Calculated properties

According to LC-ωPBE-D3(BJ)/SMD//B3LYP-D4, the aqueous GaCl2(H2O)-PH2 + HF reaction (Ga–P cleavage, GaP cluster model) (3 extra explicit H2O, [etchant] = 1 M, incoming ligand coordinates to the metal first) (remark: this method missed its lab check; includes the metal's uptake of water; the metal may hold too few waters) has a G(reactant complex) − G(separated reactants) at 25 °C of 5.0 kJ/mol, a Gibbs free energy of the first transition state (Ga-F bond formation and H transfer) relative to the separated reactants at 25 °C of 25.0 kJ/mol, a G_rel of the 1st intermediate (intact bond, new metal-bound group other than H2O, T = 25 °C, referenced to separated reactants) of 3.0 kJ/mol, a TS2 free energy referenced to the free reactants (H-transfer step, T = 25 °C) of 32.0 kJ/mol, a Gibbs free energy of the second intermediate (bond intact, new non-water ligand on the metal) relative to the separated reactants at 25 °C of -11.8 kJ/mol and a G(product complex) − G(separated reactants) at 25 °C of -23.4 kJ/mol.